elementary step N2H4* + O* ⟶ NH2NH* + OH* on O-precovered Ru(0001) at 5.9 O per nm², supercell area of 1.02 nm²
functional: harmonic transition-state theory on RPBE//rev-vdW-DF2
log10 of the forward rate constant in s⁻¹ at 200 °C, per site at unit coverages: 9.8
log10 of the forward rate constant in s⁻¹ at 300 °C, per site at unit coverages: 10.3
log10 of the forward rate constant in s⁻¹ at 400 °C, per site at unit coverages: 10.7

surface reaction cyclo[CCCH2CH2CCCHCH](ads) → cyclo[CCCH2CHCCCHCH](ads) + H(ads) on Ir(100)
functional: harmonic transition-state theory on r2SCAN+rVV10//rev-vdW-DF2
remark: the same calculation in rev-vdW-DF2 missed its lab check on barriers
200 °C forward rate constant, log10(k/s⁻¹): 5.0
300 °C forward rate constant, log10(k/s⁻¹): 6.3
400 °C forward rate constant, log10(k/s⁻¹): 7.3
300 °C reverse rate constant per site at unit coverages, log10(k/s⁻¹): 3.5

the reaction RhCl(CO)2* + O* → RhCl(CO)* + CO2* on Rh(211) precovered with 7.5 O per nm², 1.07 nm² cell
functional: harmonic transition-state theory on r2SCAN+rVV10//rev-vdW-DF2
remark: the same calculation in rev-vdW-DF2 missed its lab check on clean surfaces' barriers; the layer rearranges into a higher form than its reference, and a lower one may exist; the barrier may be too high, as the path starts above the reactants' lowest state; the barrier may be too low, as DFT didn't follow the whole path; the slab's lower magnetic state isn't used; may be too fast, as any rise to the separated fragments isn't counted
log10 of the forward rate constant in s⁻¹ at 200 °C, per site at unit coverages: -5.1
log10 of the forward rate constant in s⁻¹ at 300 °C, per site at unit coverages: -1.9
log10 of the forward rate constant in s⁻¹ at 400 °C, per site at unit coverages: 0.4

(CH3)2NNH2* → N(CH3)2* + NH2* on C6H6/Mo(110) (C6H6 precoverage = 1.7 nm⁻²), supercell area of 1.75 nm²
functional: harmonic transition-state theory on optB88-vdW//rev-vdW-DF2
remark: the same calculation in rev-vdW-DF2 missed its lab check on clean surfaces' barriers; may be too fast, as any rise to the separated fragments isn't counted
200 °C forward rate constant, log10(k/s⁻¹): 11.9
300 °C forward rate constant, log10(k/s⁻¹): 12.2
400 °C forward rate constant, log10(k/s⁻¹): 12.4